The reaction pyrrole → C4H4N* + H* (by C-H scission, on the surface's metal atoms) on bare (100) face of TiN (cell footprint 1.16 nm², gas pressure set to 10 Pa) was studied in transition-state theory on rev-vdW-DF2//r2SCAN+rVV10 (remark: this method missed its lab check on sticking probabilities; assumes that the H is carried off; with estimated vibrations), where its log10 of the net rate per site in s⁻¹ at 150 °C, ignoring competing reactions equals -10.8, its log10 of the net rate per site in s⁻¹ at 250 °C, ignoring competing reactions equals -8.6, its log10 of the net rate per site in s⁻¹ at 350 °C, ignoring competing reactions equals -7.1 and its log10 of the net rate per site in s⁻¹ at 450 °C, ignoring competing reactions equals -5.9.

Within ωB97M-V/SMD//B3LYP-D4, the CH₃C(O)OOH + Ge(OH)(GeH₃)₂(SiH₃) reaction yielding CH₃COOH + Ge(OH)(GeH₃)₂(OSiH₃) in water (1 M undissociated species in pure water, implicit solvent only) (remark: checked against only a few measurements) is found to have a ΔG of reaction (25 °C) of -447.8 kJ/mol and an electronic reaction energy ΔE of -454.0 kJ/mol.

An In atom (with a share of the trapped electrons; neighbours O at 2.17, 2.18, 2.22 and 2.25 Å; nearest metal In at 2.94 Å; 3.19 Å from the defect) at interstitial H (charge -1; as a hydroxyl; nearest metals Zn at 2.2 Å, Ga at 2.2 Å, Ga at 2.6 Å, Zn at 2.8 Å and In at 3.1 Å) in amorphous InGaZnO4 was studied in LAK ΔSCF on r2SCAN geometries (remark: not checked against measurements; a learned potential made the glass; metals trap two of the electrons, and in HSE06 such forms are almost never as stable as charge +1; includes a lasting rearrangement of the glass; without the cell's charged background, about 0.2 eV higher per unit of positive charge), where its In 3d BE shift vs. mean In BE of the defect-free film equals -0.06 eV.

Within ωB97X-D3(BJ), the gas-phase abstraction Ru(EtCp)(dmpd) + OH → Ru(cyclo[C(CHCH3)CHCHCHCH])(dmpd) + H2O (dmpd: 2,4-dimethylpentadienyl) is found to have a S(products) − S(reactants) at 298 K and 1 bar of 23.2 J/(mol K) and a reaction zero-point energy change ΔE_ZPE of -4.9 kJ/mol.